First-principles data

AgLaSb₂ (space group P4/nmm), (100) surface plane, t_film = 8.8 Å by r2SCAN (remark: doubtful) => density of states within about 0.2 eV of the Fermi energy 0.277 states/eV per atom
TiNbRu2 (space group P4/mmm), (110) surface, 4.3 Å film by PBE (remark: doubtful) => density of states within about 0.2 eV of the Fermi energy 0.838 states/eV per atom
NbSi₄Ti (space group Amm2), (010) surface plane, t_film = 5.3 Å by PBEsol => density of states within about 0.2 eV of the Fermi energy 0.680 states/eV per atom
S₄SnTa (space group P2/m), 2D sheet, thickness 1 layer by PBE+D3(BJ) => density of states within about 0.2 eV of the Fermi energy 0.415 states/eV per atom
GeNiPt (space group I-4m2), (100) surface plane, t_film = 9.7 Å by PBE => density of states within about 0.2 eV of the Fermi energy 0.550 states/eV per atom
InNTiZr (space group P-6m2), (11-20) surface plane, t_film = 6.4 Å by r2SCAN => density of states within about 0.2 eV of the Fermi energy 0.562 states/eV per atom
AuAg3 (space group P63/mmc) by PW91 => density of states within about 0.2 eV of the Fermi energy 0.294 states/eV per atom
1T-Se₂Ti (space group P-3m1), 2D sheet, number of layers: 3 by rev-vdW-DF2 => density of states within about 0.2 eV of the Fermi energy 0.309 states/eV per atom
SiTi (space group Cmmm), (010) surface plane, t_film = 8.4 Å by LDA => density of states within about 0.2 eV of the Fermi energy 0.891 states/eV per atom
PtSi₂Ti (space group Pmn2₁), (100) surface plane, t_film = 6.1 Å by LDA => density of states within about 0.2 eV of the Fermi energy 0.628 states/eV per atom
HfSi₂Ti (space group P2₁/m) by PBEsol => density of states within about 0.2 eV of the Fermi energy 0.291 states/eV per atom
CN₂Ti₃ (space group Immm), (001) surface plane, t_film = 13.5 Å by PBEsol => density of states within about 0.2 eV of the Fermi energy 0.381 states/eV per atom
HfTa2C3 (space group Immm), (010) surface, 4.5 Å film by PBEsol => density of states within about 0.2 eV of the Fermi energy 0.409 states/eV per atom
CuZnSSe (space group P3m1), (11-20) surface, 5.7 Å film by PBEsol => density of states within about 0.2 eV of the Fermi energy 0.791 states/eV per atom
Ni2In3 (space group P-3m1) by PBE => density of states within about 0.2 eV of the Fermi energy 0.336 states/eV per atom
orthorhombic NiGe (space group Pnma), (100) surface, 10.8 Å film by PBE => density of states within about 0.2 eV of the Fermi energy 0.460 states/eV per atom
CaMg₂, (10-10) slab, slab thickness of about 11 Å by PBEsol (remark: doubtful) => density of states within about 0.2 eV of the Fermi energy 0.842 states/eV per atom
CdGeP₂ (space group R3m), (11-20) surface plane, t_film = 6.0 Å by LDA => density of states within about 0.2 eV of the Fermi energy 0.361 states/eV per atom
AsClTa (space group R3m), 2D sheet, number of layers: 2 by PBE => density of states within about 0.2 eV of the Fermi energy 0.509 states/eV per atom
CuO, (101) slab, ca. 8 Å thick, outermost oxygen exchanged for selenium by PBEsol (remark: doubtful: the cells may be in different spin or electronic states, so their differences needn't come from the stated change) => density of states within about 0.2 eV of the Fermi energy 0.445 states/eV per atom, DOS spin polarization near EF 5.59 %, largest single-site spin moment (m_max) 0.295 Bohr magnetons
Ag₃Sb (space group Pmmn), (100) surface plane, t_film = 7.2 Å by PBE+D3(BJ) => density of states within about 0.2 eV of the Fermi energy 0.358 states/eV per atom
RuRh (space group R-3m), (11-20) surface, 5.3 Å film by PBE => density of states within about 0.2 eV of the Fermi energy 1.620 states/eV per atom
NaCl-type ScSe, (001) surface plane, t_film = 21.6 Å by PW91 => density of states within about 0.2 eV of the Fermi energy 0.577 states/eV per atom
Hf2TiN3 (space group Immm), (001) surface, 4.7 Å film by PBEsol => density of states within about 0.2 eV of the Fermi energy 0.721 states/eV per atom